First-principles data

RPBE run on chromium at the coincidence-lattice interface of molybdenum (110) with the titanium-terminated (111) face of TiN, one solute atom per 0.98 nm², matched at 14:13 surface cells, rotated by 0.8°, TiN strained by 0.2% and -2.7% (remark: not checked against measurements; an idealized interface, with no sites tried inside the TiN) finished: E_seg at the most favorable segregation site, relative to a substitutional site in bulk Mo (negative if bound) = 0.01 eV
DFT (PBEsol) run on Br at the Σ9 (114)[1-10] symmetric tilt grain boundary in bcc Mo, one solute atom per 0.84 nm² (remark: the same calculation in r2SCAN missed its lab check) finished: E_seg at the most favorable segregation site, relative to a substitutional site in bulk Mo (negative if bound) = -1.38 eV